Calculated properties

a free-standing (101) film of 8 cation layers cut from polar orthorhombic (Pca21) HfO2, polar axis c, with 2 H2O taken up on each face and 1 × (H⁺ taken off on the positive face and H⁺ added on the negative face) per 36 Å² cell by r2SCAN+rVV10 (remark: not checked against measurements) => change from the bulk in the spacing between cation layers 7 and 8 (counted from the polarization's positive face) -2.5 %
free-standing (011) slab of polar orthorhombic (Pca21) Hf$_{0.5}$Zr$_{0.5}$O$_2$ with 8 cation layers, polar axis along c, alternating Hf and Zr planes, 1 OH⁻ adsorbed on the positive surface and 1 H⁺ on the negative surface per 37 Å² cell by r2SCAN+rVV10 (remark: not checked against measurements) => change from the bulk in the spacing between cation layers 7 and 8 (counted from the polarization's positive face) -9.5 %
free-standing (011) slab of polar orthorhombic (Pca21) ZrO$_2$ with 8 cation layers, polar axis [001], adsorbed species: OH⁻ (positive face) and H⁺ (negative face), 1 each per 38 Å² by r2SCAN+rVV10 (remark: not checked against measurements) => change from the bulk in the spacing between cation layers 7 and 8 (counted from the polarization's positive face) -9.7 %